First-principles data

Task: estimate the r2SCAN+rVV10 result for the etch step (*O)2SiF2 + HBr(g) → (*O)SiBrF2 + *OH (HBr breaking the Si-O back bond; once the site has reacted with 1 HF) on amorphous SiO2 with a surface OH concentration of 4.1 × 10¹⁴ cm⁻² (at the Si that starts bonded to F at 1.57, F at 1.58, O at 1.60 and O at 1.61 Å, whose 1.61 Å bond breaks, 1.45 nm² cell) (remark: one patch of a glass that a learned potential made; one site of one small amorphous model; the surface is metastable, as it has a lower form; charges from the smooth valence density).
Answer: overall Bader (AIM) charge on the atoms of gas-phase origin at the TS geometry -0.01 e and net Bader charge on the atoms originating from the gas, with the products adsorbed 0.01 e

Q: What does r2SCAN+rVV10 give for the etch step (*N)2(*NH)GeF + HCl(g) → (*N)2GeClF···*NH2 (HCl adding across the Ge-N back bond (to *NH); Ge in place of the reacting Si atom) on NH2/NH-terminated β-Si3N4(0001) (6.0 NH2/nm², 6.0 NH/nm²) (1.50 nm² cell) (remark: charges from the smooth valence density)?
A: The net Bader charge on the atoms originating from the gas, with the products adsorbed is -0.16 e.